Pb-substituted perovskite BaTiO3 (6 Pb on Ba sites per 8 formula units), one quasi-random cell, stress-free
functional: r2SCAN+rVV10
remark: not checked against measurements
E − 0.25 E(perovskite BaTiO3) − 0.75 E(perovskite PbTiO3): 14.1 meV per formula unit